DFT results

Formula & Space group & System & Functional & Result \\
\hline
rhombohedral As2Y3 & R-3m, rhombohedral & - & DFT (r2SCAN) & atomic volume 28 Å³ per atom \\
tetragonal Ba2CMo2O5 & P4/mmm, tetragonal & - & MS-PBEl & near-Fermi-level density of states (DOS, window half-width ≈ 0.2 eV) 0.289 states/eV per atom \\
Cs2SrTe2O8 & R-3m & - & hybrid DFT (HSE06) & atomic volume 20 Å³ per atom \\
monoclinic Co2PtSi3Ti3 & Cm, monoclinic & +2% uniaxial deformation along [001] & CHGNet 0.3.0 (machine-learned potential) & E_strain 1.575 meV/atom; uniaxial stress (+ tensile, − compressive) 1.573 GPa \\